When CsRbInBiI6 (R3) is calculated with r2SCAN0 (remark: doubtful), the energy of mixing from Cs2InBiI6 and Rb2InBiI6 in the R3 structure is 2.456 meV/atom.